Simulation summary

ordered In₀.₇₅Ga₀.₂₅Te₀.₇₅Se₀.₂₅ [P1] by PBEsol -> a-axis lattice constant 4.247 Å, unit cell dimension b 7.258 Å, cell parameter along the c axis 7.354 Å, D_calc 6.793 g/cc, ⟨d_NN⟩ 2.912 Å, average distance from Se to its 6 nearest neighbors 2.894 Å
Pd5Te [Cmmm], (010) surface, 11.5 Å film by PBEsol -> surface energy γ 1.77 J/m^2
Cd3Zn3S2TeSe3 [Pm] by r2SCAN -> average electron effective mass 0.12 mₑ
ordered Mg₃Ga₀.₅Al₀.₅ [P4/mmm], Pb at the Al position, sublattice concentration 1/4 by PET-OMat-S (machine-learned potential) -> ΔE_sub -0.15 eV